Calculations on HgTl2RbBr5 [I4/mcm] with r²SCAN+rVV10 yield a number of 4p electrons per rubidium atom in filled states of 6.0, a mean energy of the filled rubidium 4p states measured from the valence band edge of -9.78 eV, a number of 6s electrons per thallium atom in filled states of 1.9, a mean energy of the filled thallium 6s states measured from the valence band edge of -3.64 eV, a number of 6p electrons per thallium atom in filled states of 0.9 and a number of 5d electrons per mercury atom in filled states of 10.
Calculations on La6SiAs2Te3 [C2/m] with r²SCAN+rVV10 yield a number of 5d electrons per lanthanum atom in filled states of 2.0, a number of 4f electrons per lanthanum atom in filled states of 0.2, an occupied La 4f band center relative to the Fermi level of -2.11 eV, a number of 3p electrons per silicon atom in filled states of 3.0, an occupied Si 3p band center relative to the Fermi level of -1.33 eV and a number of 4s electrons per arsenic atom in filled states of 1.5.
With r2SCAN meta-GGA, we obtain for W2Ti4C3S3 [C2/c] a number of 3p electrons per sulfur atom in filled states of 4.6 and an occupied S 3p band center relative to the Fermi level of -5.62 eV.
Calculations on GdP [Fm-3m] with r2SCAN meta-GGA yield a number of 5d electrons per gadolinium atom in filled states of 2.0, a number of 4f electrons per gadolinium atom in filled states of 7.1, an occupied Gd 4f band center relative to the Fermi level of -4.77 eV, a number of 3p electrons per phosphorus atom in filled states of 3.9 and an occupied P 3p band center relative to the Fermi level of -2.01 eV.
Calculations on In4GeSb2Te [I-42m] with r²SCAN+rVV10 yield a number of 5s electrons per indium atom in filled states of 1.1, a mean energy of the filled indium 5s states measured from the valence band edge of -5.76 eV, a number of 5p electrons per indium atom in filled states of 1.8, a number of 4s electrons per germanium atom in filled states of 1.3, a mean energy of the filled germanium 4s states measured from the valence band edge of -8.37 eV and a number of 4p electrons per germanium atom in filled states of 3.0.
Calculations on HfAgAuZn [F-43m] with r2SCAN meta-GGA yield a number of 3d electrons per zinc atom in filled states of 10 and an occupied Zn 3d band center relative to the Fermi level of -7.50 eV.
With r²SCAN+rVV10, we obtain for In2NaCsI8 [P-3] a number of 5p electrons per cesium atom in filled states of 6.0, a mean energy of the filled cesium 5p states measured from the valence band edge of -7.36 eV, a number of 5s electrons per indium atom in filled states of 1.0, a mean energy of the filled indium 5s states measured from the valence band edge of -5.56 eV, a number of 5p electrons per indium atom in filled states of 1.6 and a number of 5p electrons per iodine atom in filled states of 5.3.
With r²SCAN+rVV10, we obtain for YLa4Te5 [I4/m] a number of 5d electrons per lanthanum atom in filled states of 2.2, a number of 4f electrons per lanthanum atom in filled states of 0.2, an occupied La 4f band center relative to the Fermi level of -1.93 eV, a number of 4d electrons per yttrium atom in filled states of 2.1, a number of 5s electrons per tellurium atom in filled states of 1.6 and an occupied Te 5s band center relative to the Fermi level of -12.38 eV.
Calculations on Pt5PdMg4 [Pmmm] with r2SCAN meta-GGA yield a number of 4d electrons per palladium atom in filled states of 9.4, an occupied Pd 4d band center relative to the Fermi level of -2.57 eV, a number of 5d electrons per platinum atom in filled states of 9.3 and an occupied Pt 5d band center relative to the Fermi level of -3.06 eV.
With r2SCAN meta-GGA, we obtain for Fe5Ba2Ge4 [P-1] a number of 4p electrons per germanium atom in filled states of 3.6 and an occupied Ge 4p band center relative to the Fermi level of -2.52 eV.
Calculations on In2Zn2Ag4Mg3 [P-3m1] with r2SCAN meta-GGA yield a number of 4d electrons per silver atom in filled states of 9.8, an occupied Ag 4d band center relative to the Fermi level of -5.71 eV, a number of 3d electrons per zinc atom in filled states of 10, an occupied Zn 3d band center relative to the Fermi level of -7.92 eV, a number of 5s electrons per indium atom in filled states of 1.3 and an occupied In 5s band center relative to the Fermi level of -5.96 eV.
Calculations on PdAuGa3 [Immm] with r2SCAN meta-GGA yield a number of 4p electrons per gallium atom in filled states of 2.0 and an occupied Ga 4p band center relative to the Fermi level of -4.19 eV.